First-principles data

When CdCu2GeSeS3 in Cm (temperature: 300) is calculated with Boltzmann equation in the hybrid HSE06, the mean lattice thermal conductivity at 300 K by the Boltzmann equation in HSE06 is 4.41 W/(m K), the lattice thermal conductivity in its worst direction at 300 K by the Boltzmann equation in HSE06 is 3.73 W/(m K), the ratio of the best direction's lattice thermal conductivity to the worst's at 300 K by the Boltzmann equation in HSE06 is 1.32, the mean width of the phonons, as a share of their frequency, at 300 K by the Boltzmann equation in HSE06 is 3.18 % and the share of the lattice thermal conductivity that is tunnelling between modes at 300 K by the Boltzmann equation in HSE06 is 2.66 %.
When the (011) surface of Sr(N3)2 in Fddd is calculated with DFT (r2SCAN), the ionization potential is 6.49 eV.
We ran Meep, on r²SCAN on Ba2Bi3 in Immm and found that its wire-grid extinction ratio at 193 nm is 9.2 dB and its wire-grid transmittance at 193 nm is 24 %.
We ran r²SCAN+U on CdCuF4 in I4/mcm and found that its formation energy is -2.20 eV/atom.
We ran DFT (r2SCAN) on Ga2SiS in I-42d (carriers: holes, per-atom: 0.05) and found that its superconducting temperature with 0.05 holes per atom in r2SCAN is 4.8 K, its superconducting temperature by anisotropic theory with 0.05 holes per atom in r2SCAN is 4.9 K, its electron-phonon coupling λ with 0.05 holes per atom in r2SCAN is 0.64 and its logarithmic mean energy of the phonons that couple with 0.05 holes per atom in r2SCAN is 17.5 meV.
We ran DFT (r2SCAN) on Cd2CaSe3 in Cc and found that its bulk modulus is 45 GPa.
When As2Te3 (amorphous) is measured, the optical gap is 0.83 eV (298 K, from (αħω)^1/2 extrapolation). When β-As2Te3 in R-3m is calculated with hybrid DFT (HSE06), the calculated band gap is 0.52 eV.
We ran HSE06, on the structure from r²SCANh on chalcopyrite SnMgAs2 and found that its electronic permittivity in HSE06 is 9.22.